First-principles data

As measured, ZnP2 (tetragonal, P41212) has a formation enthalpy of -0.3513 eV/atom (298 K).
Q: What does MS-PBEl give for ZnP2 [Pna21]?
A: The formation energy is -0.23 eV/atom.